DFT results

DFT (r2SCAN) run on In-Ga-Zn oxide (amorphous, 3:2:1 metal atomic ratio), O atom (bonded to 2 In and 1 Ga; 2.96 Å from the defect) at an O vacancy (charge 0; the missing O was bonded to 1 In and 2 Ga; nearest metals Ga at 1.5 Å, Ga at 1.7 Å, In at 2.7 Å, Ga at 3.3 Å and Zn at 3.6 Å) (remark: not checked against measurements; a learned potential made the glass; with the core hole its sign may differ) finished: initial-state O 1s core-level binding energy shift relative to the O average in the defect-free film = -0.40 eV, O 1s BE shift (initial state only, same atom, defective minus pristine) = -0.24 eV
DFT (r2SCAN) run on amorphous In-Ga oxide (In:Ga = 2:1), O atom (bonded to 2 In and 1 Ga; 3.37 Å from the defect) at an O vacancy with one H 2.6 Å away (charge -1; as H on metal; the missing O was bonded to 2 In and 1 Ga; the metals nearest to the vacant site are In at 1.4 Å, In at 1.9 Å, Ga at 2.2 Å, In at 3.4 Å and In at 3.4 Å) (remark: not checked against measurements; a learned potential made the glass; metals trap two of the electrons, and in HSE06 such forms are almost never as stable as charge +1; without the cell's charged background, about 0.2 eV higher per unit of positive charge; with the core hole its sign may differ) finished: initial-state O 1s core-level binding energy shift relative to the O average in the defect-free film = -0.30 eV, O 1s BE shift (initial state only, same atom, defective minus pristine) = -0.16 eV
DFT (r2SCAN) run on amorphous In-Ga-Zn oxide (In:Ga:Zn = 1:3:6), O atom (bonded to 1 In, 1 Ga and 2 Zn; 3.04 Å from the defect) at an O vacancy holding one H (charge +1; as H on metal; the missing O was bonded to 1 Ga and 2 Zn; nearest metals Zn at 1.8 Å, Ga at 1.8 Å, Ga at 2.8 Å, Zn at 2.9 Å and Zn at 3.4 Å) (remark: not checked against measurements; a learned potential made the glass; without the cell's charged background, about 0.2 eV higher per unit of positive charge; with the core hole its sign may differ) finished: initial-state O 1s core-level binding energy shift relative to the O average in the defect-free film = 0.21 eV, O 1s BE shift (initial state only, same atom, defective minus pristine) = 0.09 eV
DFT (r2SCAN) run on amorphous Ga-Zn mixed oxide with a molar Ga-to-Zn ratio of 1:1, O atom (bonded to 2 Ga and 1 Zn; 2.78 Å from the defect) at interstitial H (charge +1; as a hydroxyl; nearest metals Zn at 2.2 Å, Zn at 2.5 Å, Ga at 2.7 Å, Zn at 2.7 Å and Ga at 2.8 Å) (remark: not checked against measurements; a learned potential made the glass; includes a lasting rearrangement of the glass; without the cell's charged background, about 0.2 eV higher per unit of positive charge; with the core hole its sign may differ) finished: initial-state O 1s core-level binding energy shift relative to the O average in the defect-free film = 0.23 eV, O 1s BE shift (initial state only, same atom, defective minus pristine) = 0.00 eV
DFT (r2SCAN) run on amorphous Ga-Zn oxide (Ga:Zn = 1:5), O atom (bonded to 1 Ga and 3 Zn; 3.87 Å from the defect) at an O vacancy (charge 0; the missing O was bonded to 1 Ga and 3 Zn; nearest metals Ga at 1.5 Å, Zn at 1.6 Å, Zn at 2.7 Å, Zn at 2.8 Å and Zn at 3.1 Å) (remark: not checked against measurements; a learned potential made the glass; with the core hole its sign may differ) finished: initial-state O 1s core-level binding energy shift relative to the O average in the defect-free film = 0.92 eV, O 1s BE shift (initial state only, same atom, defective minus pristine) = -0.05 eV
DFT (r2SCAN) run on amorphous In-Ga mixed oxide with a molar In-to-Ga ratio of 1:5, O atom (bonded to 1 In and 2 Ga; 3.89 Å from the defect) at interstitial H (charge -1; as a hydroxyl; nearest metals In at 2.5 Å, Ga at 2.6 Å, Ga at 2.6 Å, In at 3.0 Å and Ga at 3.2 Å) (remark: not checked against measurements; a learned potential made the glass; metals trap two of the electrons, and in HSE06 such forms are almost never as stable as charge +1; without the cell's charged background, about 0.2 eV higher per unit of positive charge; with the core hole its sign may differ) finished: initial-state O 1s core-level binding energy shift relative to the O average in the defect-free film = 0.26 eV, O 1s BE shift (initial state only, same atom, defective minus pristine) = 0.11 eV
DFT (r2SCAN) run on In-Ga-Zn oxide (amorphous, 2:3:1 metal atomic ratio), O atom (bonded to 3 Ga; 3.82 Å from the defect) at interstitial H (charge +1; as a hydroxyl; nearest metals Ga at 2.3 Å, Ga at 2.6 Å, In at 2.6 Å, In at 3.0 Å and Ga at 3.0 Å) (remark: not checked against measurements; a learned potential made the glass; without the cell's charged background, about 0.2 eV higher per unit of positive charge; with the core hole its sign may differ) finished: initial-state O 1s core-level binding energy shift relative to the O average in the defect-free film = 0.33 eV, O 1s BE shift (initial state only, same atom, defective minus pristine) = 0.03 eV
DFT (r2SCAN) run on In-Ga-Zn oxide (amorphous, 1:4:1 metal atomic ratio), O atom (bonded to 1 In, 1 Ga and 1 Zn; 1.52 Å from the defect) at interstitial H (charge +1; as a hydroxyl; nearest metals Ga at 2.3 Å, In at 2.5 Å, In at 2.5 Å, Ga at 2.6 Å and Ga at 2.8 Å) (remark: not checked against measurements; a learned potential made the glass; without the cell's charged background, about 0.2 eV higher per unit of positive charge; with the core hole its sign may differ) finished: initial-state O 1s core-level binding energy shift relative to the O average in the defect-free film = 0.32 eV, O 1s BE shift (initial state only, same atom, defective minus pristine) = 0.59 eV
DFT (r2SCAN) run on amorphous In-Ga oxide (In:Ga = 1:2), O atom (bonded to 1 In and 2 Ga; 3.20 Å from the defect) at interstitial H (charge -1; as a hydroxyl; nearest metals Ga at 2.4 Å, In at 2.6 Å, Ga at 2.7 Å, Ga at 2.8 Å and Ga at 3.1 Å) (remark: not checked against measurements; a learned potential made the glass; metals trap two of the electrons, and in HSE06 such forms are almost never as stable as charge +1; includes a lasting rearrangement of the glass; without the cell's charged background, about 0.2 eV higher per unit of positive charge; with the core hole its sign may differ) finished: initial-state O 1s core-level binding energy shift relative to the O average in the defect-free film = 0.21 eV, O 1s BE shift (initial state only, same atom, defective minus pristine) = 0.10 eV
DFT (r2SCAN) run on amorphous InGaZnO4 generated with a cooling rate of 3 K/ps, O atom (bonded to 2 In, 1 Ga and 1 Zn; to 1 In, 1 Ga and 1 Zn without the defect; 3.91 Å from the defect) at an O vacancy holding one H (charge -1; as H on metal; the missing O was bonded to 2 In and 1 Zn; nearest metals In at 1.8 Å, In at 1.9 Å, Zn at 2.2 Å, Ga at 3.3 Å and Zn at 3.5 Å) (remark: not checked against measurements; a learned potential made the glass; it may ionize in a larger cell; metals trap two of the electrons, and in HSE06 such forms are almost never as stable as charge +1; without the cell's charged background, about 0.2 eV higher per unit of positive charge; with the core hole its sign may differ) finished: initial-state O 1s core-level binding energy shift relative to the O average in the defect-free film = 0.28 eV, O 1s BE shift (initial state only, same atom, defective minus pristine) = -0.14 eV